Calculated properties

Ga2 Mg5 Ti1 in C222 by GGA-PBEsol => softest optical mode frequency at q = 0 (negative if unstable) 69.69 cm⁻¹
TiGeSi2O8 in Immm, +1.6% biaxial strain in the (001) plane by MACE-MPA-0 (machine-learned potential) => strain energy per atom 9.970 meV/atom, mean in-plane normal stress in the tension-positive convention 10.61 GPa
BaLa2Co in R3m by r2SCAN meta-GGA => softest optical mode frequency at q = 0 (negative if unstable) 22.97 cm⁻¹
ordered Cs₀.₅K₀.₅LiTe in P4mm by r2SCAN+D3(BJ) => calculated band-gap energy 2.77 eV